Calculated properties

Al-terminated γ-TiAl(110) with one Al atom replaced by Pt at a depth of 5.5 Å, indices of the four-atom cell by BEEF-vdW on rescaled rev-vdW-DF2 geometries (remark: the same calculation in rev-vdW-DF2 missed its lab check on pure metals) -> substitution energy (Pt taken from solid Pt, Al returned to solid Al) -1.04 eV
the gas-phase reaction CF3C(O)CCOH → CF3C(O)CCO + H by rev-vdW-DF2//PBE0-D3(BJ) (remark: not checked against measurements) -> reaction enthalpy at 298 K 268.7 kJ/mol
α-quartz SiO2 (space group P3221), Ag on Si's site, charge -1, atom: Si with 4 O at 1.59 to 1.64 Å, 3.3 Å from the defect by HSE06 ΔSCF on r2SCAN geometries (remark: such values missed their lab check; the frozen core may make Si's shifts 10 to 20% too large) -> core-level Si 2p binding-energy shift (relative to the perfect crystal) -1.52 eV
amorphous indium-zinc oxide (1:5 In:Zn), metal with a share of the trapped electrons at interstitial H (charge -1; with two electrons trapped on metals) by LAK on r2SCAN geometries (remark: such values missed their lab check, which had only other elements; a learned potential made the glass; most sites may ionize in a larger cell; some sites include a lasting rearrangement of the glass; most sites are probably less stable than at charge +1) -> size of the quadrupole coupling C_Q of ¹¹⁵In (mean over 5 sites where that is In) 243 MHz, size of the quadrupole coupling C_Q of ¹¹⁵In (lowest of 5 sites where that is In) 122 MHz, size of the quadrupole coupling C_Q of ¹¹⁵In (highest of 5 sites where that is In) 331 MHz, scatter (1σ) of the size of the quadrupole coupling C_Q of ¹¹⁵In (over 5 sites where that is In) 99 MHz
the gas-phase reaction SiH3(NMe2) → SiH2(NMe2) + H by CCSD(T)//PBE0-D3(BJ) -> bond dissociation enthalpy at 298 K 373.1 kJ/mol
unsupported 5-cation-layer Hf0.5Zr0.5O2 (-111) slab cleaved from the monoclinic P21/c phase, Hf and Zr in alternate planes, at -1.5% biaxial strain, bare by r2SCAN+rVV10 (remark: not checked against measurements; the k-mesh can miss a band edge) -> electron affinity (from the bulk band edge, face with the higher vacuum level) 3.05 eV, electron affinity (from the bulk band edge, face with the lower vacuum level) 3.02 eV
gas-phase oxidative addition Ru(tmm)(CO)2 + HI → RuH(tmm)I(CO)2, tmm: trimethylenemethane by ωB97X-D3(BJ) (remark: a species has a lower, rearranged form; a species is a high-lying triplet, not what would really form) -> I-H distance (broken bond, in the product) 3.37 Å, I-H Mayer bond order (broken bond, in the product) 0.00, Ru-I distance (new bond in the product) 2.61 Å, Ru-I Mayer bond order (new bond in the product) 1.00, Ru-H distance (new bond in the product) 1.59 Å, Ru-H Mayer bond order (new bond in the product) 0.85
Ag (space group Fm-3m, cubic), adsorbed atomic Cl on the (111) surface, unreconstructed, with the A step (close-packed, with a square microfacet), on the vicinal (557) surface with terraces 14.1 Å wide, one Cl per 8.6 Å of step, with Cl in the terrace's middle, bonded to 1 Ag of the terrace by PBEsol (remark: not checked against measurements; on a coarse k-mesh; may be a saddle) -> energy above its best site in the terrace's middle 0.42 eV
cleavage of adsorbed CH3CH2CH3 into adsorbed CH3CH2CH2 and H on NbSi2(10-12) by non-spin-polarized r2SCAN+rVV10//rev-vdW-DF2 (remark: the same calculation in rev-vdW-DF2 missed its lab check; these minima needn't be the lowest) -> forward barrier from the local minimum just before the transition state 1.226 eV, reverse barrier from the local minimum just after the transition state 1.026 eV
MgPt5P (space group P4/mmm, tetragonal), r2SCAN structure by r2SCAN + SOC -> product ρλ of resistivity and mean free path (constant mean free path, along a) 15.8 ×10⁻¹⁶ Ω m², product ρλ of resistivity and mean free path (constant mean free path, along c) 17.9 ×10⁻¹⁶ Ω m², product ρλ of resistivity and mean free path (constant mean free path, from the conductivity's mean over directions) 16.5 ×10⁻¹⁶ Ω m²
Cu (space group Fm-3m), solute Al on the (111) surface, unreconstructed, with the B step (close-packed, with a triangular microfacet), on the vicinal (332) surface with terraces 11.7 Å wide, one Al per 7.6 Å of step, relative to Al in place of a top-layer Cu atom in the terrace's middle by r2SCAN+rVV10 on rescaled PBEsol geometries (remark: not checked against measurements; sensitive to the k-mesh) -> site energy (in place of a step-edge Cu atom) 0.05 eV, site energy (in place of a top-layer Cu atom at the step's foot) 0.15 eV, site energy (attached to the step as an adatom, with the extra Cu atom at the bulk's energy) 0.54 eV, site energy (as an adatom on the terrace, with the extra Cu atom at the bulk's energy) 1.31 eV
gas-phase reaction Ti(NMe2)3(OEt) → TiH(NMe2)3 + MeCHO by r2SCAN-D4//PBE0-D3(BJ) (remark: not checked against measurements; the saddle lies below the separated products) -> activation enthalpy at 298 K (one step) 221.2 kJ/mol
bromine atom replacing sulfur in a free-standing 1T-ZrS2 monolayer by r2SCAN+rVV10 (remark: depends on the cell's size; not checked against measurements) -> formation energy when neutral (from solid Br and α-S) 0.18 eV
ZrF4⁻ formation through loss of neutral CO in DEA to gaseous ZrF4(CO) by PBE0-D3(BJ)//ωB97X-D3(BJ) (remark: not checked against measurements) -> thermochemical threshold energy at 0 K -0.28 eV
gas-phase reaction AlMe3(NHMe2) → AlMe3 + HNMe2 by CCSD(T)//PBE0-D3(BJ) -> bond dissociation enthalpy at 298 K 119.9 kJ/mol
gaseous Sn(dmamp), name: (1-dimethylamino-2-methyl-2-propoxo)tin by r2SCAN-D4//ωB97X-D3(BJ) (remark: not checked against measurements) -> vertical ionization energy 5.50 eV, adiabatic ionization energy 5.38 eV, adiabatic electron affinity (the anion is rearranged) 0.56 eV, anion vertical detachment energy (the anion is rearranged) 1.21 eV
amorphous HfO2 surface bearing 6.7 OH groups per nm², tetrakis(dimethylamido)hafnium adsorbed on a full inhibitor layer of methoxytrimethylsilane (bound by SiMe3(OMe) + H* → SiC3H9* + CH4O; 2.5 per nm²), less one molecule per cell,, 1.19 nm² cell, gas at 10 Pa by transition-state theory on r2SCAN+rVV10 (remark: not checked against measurements; one patch of a glass that a learned potential made; with estimated vibrations) -> log10 of the equilibrium fractional coverage by the intact molecule, ignoring reactions (250 °C) -6.4
neutral Rb atom interacting with a neutral Lu atom in vacuum, lowest electronic state found, relative to the separate atoms by scalar-relativistic MP2 (remark: not checked against measurements) -> interaction energy (0.45 Å apart) 4315.0 eV, interaction energy (0.5 Å apart) 3103.7 eV, interaction energy (0.6 Å apart) 1623.8 eV, interaction energy (0.7 Å apart) 908.3 eV, interaction energy (0.8 Å apart) 544.2 eV, interaction energy (0.9 Å apart) 339.3 eV
polar orthorhombic (Pca21) ZrO2 with Sc on 3.12% of the cation sites and Nb on 3.12% of the cation sites, stress-free, one quasi-random Zr30ScNbO64 cell, uniform polarization reversal with oxygen crossing the cation planes, through Pbcm by r2SCAN (remark: not checked against measurements) -> switching barrier 140.6 meV per formula unit, energy of the reversed state relative to the start, with the dopants left in place -0.3 meV per formula unit, spontaneous polarization (half the charge switched along c) 68.2 μC/cm²
CH3OH(a) → CH2OH(a) + H(a) on the Si-terminated (112) face of the tetragonal polymorph of MoSi2 by r2SCAN+rVV10//rev-vdW-DF2 (remark: the same calculation in rev-vdW-DF2 missed its lab check) -> activation barrier from the adsorbed reactant 1.79 eV, energy of the transition state relative to the gas-phase reactant 0.96 eV
amorphous In-Ga-Zn oxide (In:Ga:Zn = 2:2:1), O atom (bonded to 3 In and 1 Ga at 2.04 to 2.36 Å), defect-free, quenched sample 6 by r2SCAN with semicore states (remark: such values missed their lab check; a learned potential made the glass) -> quadrupole coupling C_Q of ¹⁷O 2.89 MHz
Si0.5Ge0.5(100)-(2×1):H (one H bonded to each dimer atom), band of the umbrella of CH3 bonded to N (mixed with the antisymmetric deformation of CH3 bonded to N; 7 modes per cell) at the reacting site after the step Si-H* + Hf(NMe2)4 → Si-Hf(NMe2)3* + HNMe2, 1.2 nm² cell by rev-vdW-DF2 (remark: not checked against measurements; one random arrangement of the alloy; the product may have lower forms) -> infrared intensity (per cell, field normal to the surface) 7.3 km/mol
amorphous In-Zn oxide (In:Zn = 1:3), O atom (neighbours Zn at 1.89 Å (which has 4 O), Zn at 1.98 Å (5 O), In at 2.13 Å (6 O), In at 2.22 Å (4 O); 3.19 Å from the defect) at an O vacancy (charge 0; the missing O was bonded to 2 In and 2 Zn; nearest metals Zn at 1.5 Å, In at 1.9 Å, In at 2.4 Å, Zn at 2.6 Å and Zn at 3.0 Å) by LAK ΔSCF on r2SCAN geometries (remark: not checked against measurements; a learned potential made the glass; it may ionize in a larger cell; includes a lasting rearrangement of the glass) -> core-level O 1s binding-energy shift (relative to its element's mean in the defect-free film) -0.36 eV
gaseous GeMe, name: methylgermanium by r2SCAN-D4//ωB97X-D3(BJ) (remark: not checked against measurements) -> vertical ionization energy 7.19 eV, adiabatic ionization energy 7.12 eV, vertical electron affinity 0.90 eV, adiabatic electron affinity 0.96 eV, anion vertical detachment energy 1.01 eV